formula  space group  functional  net magnetization [μB/atom]
PtTi3Te6  R-3  r²SCAN  0.00
ScFeGe  Pnma  r²SCAN  0.00
Fe2CoAl4  I4/mmm, no. 139  r²SCAN  0.31
TiFePt2  I4/mmm  r²SCAN  0.67
Sc7Ru2Se2  Imm2, no. 44  r²SCAN  0.05
Rh2Pt6In  P42/mnm  r²SCAN  0.00
Ce2Tc2Ge2C  C2/m  r²SCAN  0.00
hexagonal K2MnF6  -  r2SCAN+U  0.33
HfVIrAl  F-43m, no. 216  r²SCAN  0.75
Y2CoGe  Amm2, no. 38  r²SCAN  0.23
NiCu2  Cm, no. 8  r²SCAN  0.07
FeCuP  P4/nmm, no. 129  r²SCAN  0.00
Y4IrIn  F-43m  r²SCAN  0.04
AcCrPuO6  P-31c, no. 163  r²SCAN  0.56
Li3FeN2  Ibam, no. 72  r²SCAN  0.00
RbPuGe2Cl8  P-1  r2SCAN+rVV10  0.42